Simulation summary

We ran r2SCAN+rVV10 on amorphous silicon-boron-hydrogen (73 at.% Si, 11 at.% B and 16 at.% H, density 2.262 g/cm³) (remark: a learned potential made the glass) and found that its harmonic heat capacity (100 K) is 0.308 J/(g K), its harmonic heat capacity (150 K) is 0.485 J/(g K), its harmonic heat capacity (200 K) is 0.626 J/(g K), its harmonic heat capacity (250 K) is 0.730 J/(g K), its harmonic heat capacity (300 K) is 0.806 J/(g K) and its harmonic heat capacity (400 K) is 0.904 J/(g K).
When amorphous silicon magnesium oxynitride (Mg/(Si+Mg) = 0.1, N/(N+O) = 0.16) is calculated with r2SCAN+rVV10 (remark: a learned potential made the glass), the harmonic heat capacity (100 K) is 0.242 J/(g K), the harmonic heat capacity (150 K) is 0.397 J/(g K), the harmonic heat capacity (200 K) is 0.530 J/(g K), the harmonic heat capacity (250 K) is 0.643 J/(g K), the harmonic heat capacity (300 K) is 0.737 J/(g K) and the harmonic heat capacity (400 K) is 0.880 J/(g K).